DFT results

We ran sX-LDA on NO3Br (space group P212121) and found that its calculated widest band gap in the vicinity of the Fermi level is 3.633 eV and its calculated E_gap (HOMO-LUMO) is 3.633 eV.
When O substituting for S in Ca2BiS (space group R-3m) (1 in 7) is calculated with HSE03, the mean density of states in a window of roughly ±0.4 eV centred on E_F is 0.166 states/eV per atom.
When neutral V(Mg) in tetragonal Cs2MgI4 (space group #139) (pure-element reservoirs, 35-atom supercell) is calculated with PET-OMat-S (machine-learned potential), the formation energy is 4.29 eV.
When a (101) thin film of Sr2YCu3O6 (~11 Å thick, indexed on the ordered crystal's axes, outermost Cu replaced by Au) is calculated with HSE12 (remark: doubtful: this k-mesh is coarse for a metal), the workfunction is 5.26 eV.